{"compound": "a-SiO2 slab with 4.1 surface OH per nm²", "system": "reaction PhPO3H2 → C6H6O3P* + H* (by O-H scission, opening one of the surface's Si-O bonds; PhPO3H2 = phenylphosphonic acid), in-plane cell area 1.45 nm², pressure of the gas 10 Pa", "method": "transition-state theory on HSE06-D3(BJ)//r²SCAN+rVV10", "remark": "r2SCAN+rVV10 missed its lab check on sticking probabilities; one patch of a glass that a learned potential made; the slab has a lower form; with estimated vibrations", "log10 of the first-order rate constant for reaction of the adsorbed species, in s⁻¹, at 250 °C": -0.5}